Simulation summary

isolated Rh adatom at an Ag-alloyed A-type step edge on Rh(111) (Ag in alternate edge sites) by transition-state theory on RPBE with PBEsol's prefactor (remark: the same calculation in r2SCAN+rVV10 missed its lab check on barriers; the adatom is metastable, as it's lower once it enters or rearranges the surface; the added element's arrangement is assumed) → single-path rate of terrace migration by hopping at 25 °C 2.4e+09 s⁻¹, single-path rate of terrace migration by hopping at 100 °C 9.7e+09 s⁻¹, single-path rate of terrace migration by hopping at 250 °C 4.7e+10 s⁻¹, single-path rate of terrace migration by hopping at 400 °C 1.1e+11 s⁻¹
a single Cu adatom at a close-packed step, with Ta in every second site of its edge, of Cu(100) by transition-state theory on PBEsol (remark: the same calculation in r2SCAN+rVV10 missed its lab check on barriers; the added element's arrangement is assumed) → single-path rate of terrace migration by hopping at 25 °C 10 s⁻¹, single-path rate of terrace migration by hopping at 100 °C 2100 s⁻¹, single-path rate of terrace migration by hopping at 250 °C 950000 s⁻¹, single-path rate of terrace migration by hopping at 400 °C 2.8e+07 s⁻¹
a single Ni adatom at an A step (with a square microfacet) of Ru(0001) by transition-state theory on PBEsol (remark: the same calculation in r2SCAN+rVV10 missed its lab check on barriers) → single-path rate of terrace migration by hopping at 25 °C 1.6e+07 s⁻¹, single-path rate of terrace migration by hopping at 100 °C 1.9e+08 s⁻¹, single-path rate of terrace migration by hopping at 250 °C 3.2e+09 s⁻¹, single-path rate of terrace migration by hopping at 400 °C 1.5e+10 s⁻¹
lone Cu adatom on stepped Al(111) at the B step (triangular microfacet) by transition-state theory on r²SCAN+rVV10 (remark: this method missed its lab check on barriers; only a scale, as the barrier is under 3 kT) → single-path rate of terrace migration by hopping at 25 °C 5.6e+11 s⁻¹, single-path rate of terrace migration by hopping at 100 °C 7.6e+11 s⁻¹, single-path rate of terrace migration by hopping at 250 °C 1.1e+12 s⁻¹, single-path rate of terrace migration by hopping at 400 °C 1.3e+12 s⁻¹
isolated gold adatom at a B step on Au(111) by transition-state theory on PBEsol with r²SCAN+rVV10's prefactor (remark: the same calculation in r2SCAN+rVV10 missed its lab check on barriers) → single-path rate of terrace migration by hopping at 25 °C 1.3e+10 s⁻¹, single-path rate of terrace migration by hopping at 100 °C 3.3e+10 s⁻¹
Ni monomer at an A step, the kind with square microfacets, on Ni(111) by transition-state theory on r²SCAN+rVV10 with RPBE's prefactor (remark: this method missed its lab check on barriers) → single-path rate of terrace migration by hopping at 25 °C 1.5e+10 s⁻¹, single-path rate of terrace migration by hopping at 100 °C 4e+10 s⁻¹
a single Al adatom at a B step (with a triangular microfacet) of Co(0001) by transition-state theory on RPBE (remark: the same calculation in r2SCAN+rVV10 missed its lab check on barriers; only a scale, as the barrier is under 3 kT) → single-path rate of terrace migration by hopping at 25 °C 3.3e+11 s⁻¹, single-path rate of terrace migration by hopping at 100 °C 4.8e+11 s⁻¹, single-path rate of terrace migration by hopping at 250 °C 7.4e+11 s⁻¹, single-path rate of terrace migration by hopping at 400 °C 9.5e+11 s⁻¹
single Ru adatom at an A step (with a square microfacet) of Ir(111) by transition-state theory on PBEsol with r²SCAN+rVV10's prefactor (remark: the same calculation in r2SCAN+rVV10 missed its lab check on barriers; functionals disagree on its spin) → single-path rate of terrace migration by hopping at 25 °C 560000 s⁻¹, single-path rate of terrace migration by hopping at 100 °C 1.2e+07 s⁻¹, single-path rate of terrace migration by hopping at 250 °C 4e+08 s⁻¹, single-path rate of terrace migration by hopping at 400 °C 2.8e+09 s⁻¹
single Mo adatom at a close-packed step on Mo(110) with Si in every other edge site by transition-state theory on r²SCAN+rVV10 (remark: this method missed its lab check on barriers; the adatom is metastable, as it's lower once it enters or rearranges the surface; the slab's magnetism may be an artefact; the added element's arrangement is assumed) → single-path rate of terrace migration by hopping at 25 °C 58 s⁻¹, single-path rate of terrace migration by hopping at 100 °C 7600 s⁻¹, single-path rate of terrace migration by hopping at 250 °C 2e+06 s⁻¹, single-path rate of terrace migration by hopping at 400 °C 4.3e+07 s⁻¹
single Cu adatom at a close-packed step on the Ag(100) surface by transition-state theory on PBEsol with r²SCAN+rVV10's prefactor (remark: the same calculation in r2SCAN+rVV10 missed its lab check on barriers) → single-path rate of terrace migration by hopping at 25 °C 5.6 s⁻¹, single-path rate of terrace migration by hopping at 100 °C 1300 s⁻¹, single-path rate of terrace migration by hopping at 250 °C 670000 s⁻¹, single-path rate of terrace migration by hopping at 400 °C 2.1e+07 s⁻¹